Q: What does PET-OMat-S (machine-learned potential) give for MgZnC [P42/mmc]?
A: The cell volume per atom is 12.6 Å^3/atom.

Task: estimate the DFT (LDA) result for Al8Cu3Ru [C222, orthorhombic] (+3.6% equibiaxial strain in (010)).
Answer: theoretical Eg 0.00 eV

Task: estimate the hybrid DFT (HSE06) result for ZrSc8N6 [R-3, rhombohedral].
Answer: N(E) within ~0.4 eV of EF 0.264 states/eV per atom

Q: What does DFT-PBEsol give for Sn3Si3C4Ge2 [Cm, monoclinic] (+0.8% equibiaxial strain in (001))?
A: The N(E) within ~0.4 eV of EF is 0.180 states/eV per atom, the E_strain is 1.246 meV/atom and the mean in-plane stress σ∥ (positive = tensile) is 1.558 GPa.